First-principles data

According to r²SCAN+rVV10, ordered Ti2Mo0.5W0.5SeTe5 (space group #8) has a V/N of 26.1 Å³ per atom.